| formula | space group | case | method | remark | result |
|---|---|---|---|---|---|
| BiSc₂LiO₆ | R3 | 8 GPa | DFT-r2SCAN | - | static permittivity 14.1 |
| Rh₄Ba₂Ge₂AsP | Amm2 | - | DFT (LDA) | doubtful: it includes the strain energy of another functional's geometry | energy of formation -0.84 eV per atom |